Calculated properties

- Co (0001), bare, reaction Mo(MeCp)(CO)2(NO) → Mo(MeCp)(CO)2* + NO* (Mo(MeCp)(CO)2(NO) = dicarbonyl(methylcyclopentadienyl)(nitrosyl)molybdenum), 0.84 nm² surface unit cell: r2SCAN+rVV10 (remark: other bonds change too) qB(reacting Co, TS) from Bader charge analysis -0.04 e, qB(reacting Mo, TS) from Bader charge analysis 1.35 e, qB(reacting N, TS) from Bader charge analysis -0.32 e